compound & symmetry & system & expt. & method & cohesive energy [eV per atom] \\
\hline
ZrTe3O8 & Ia-3, No. 206 & - & - & r2SCAN+rVV10 & 4.83 \\
Rb3Ti3O(PO4)3(P2O7) & Pca2_1, No. 29 & - & - & r²SCAN & 5.65 \\
Cs2Hg3I8 & Cm, No. 8 & - & - & r²SCAN & 1.81 \\
SrCu2O2 & I41/amd & - & - & r2SCAN+rVV10 & 4.73 \\
cesium carbonate (Cs2CO3) & P2_1/c, No. 14 & - & - & r²SCAN & 4.80 \\
pyrite-type manganese diselenide & Pa-3, No. 205 & - & - & r²SCAN & 3.40 \\
Heusler Ni2NbGa & Fm-3m, No. 225 & - & - & r2SCAN+rVV10 & 5.27 \\
SrGa2S4 & Fddd & - & - & r²SCAN & 4.13 \\
calcite-type iron borate & - & - & - & r2SCAN+rVV10 & 6.12 \\
sapphire (alumina) & - & - & cohesive energy 6.342 eV per atom (hexagonal, 0 K) & r2SCAN+rVV10 & 6.58 \\
barium iridate (BaIrO3) & Pm-3m, No. 221 & - & - & r2SCAN+rVV10 & 5.45 \\
orthorhombic Ni4B3 & - & - & - & r²SCAN & 5.59 \\
Ba3Gd2P4S16 & Pbcn, No. 60 & - & - & r²SCAN & 4.38 \\
rhodochrosite (manganese carbonate) & - & - & - & r2SCAN+rVV10 & 5.73 \\
thorium oxyselenide (ThOSe) & P4/nmm, No. 129 & - & - & r²SCAN & 6.99 \\
L21 Ru2HfSn & - & - & - & r2SCAN+rVV10 & 6.60 \\
PdGa & P2_13, No. 198 & - & - & r2SCAN+rVV10 & 4.41 \\
Na2CdGe2S6 & Cc, No. 9 & - & - & r2SCAN+rVV10 & 3.55 \\
Ba6Ge25 & P4132 & - & - & r²SCAN & 3.85 \\
antimony sulfobromide (SbSBr) & Pnma, No. 62 & - & - & r²SCAN & 2.77 \\
roaldite (tetrairon nitride) & - & - & - & r2SCAN+rVV10 & 4.98 \\
γ-CuI & F-43m & on the r2SCAN+rVV10 structure & cohesive energy 2.66 eV per atom (heats of formation) & AFQMC & 2.84 \\
B2 ZrRu & Pm-3m, No. 221 & - & - & r²SCAN & 6.70 \\
K2O2 & Cmce & - & - & r²SCAN & 3.03 \\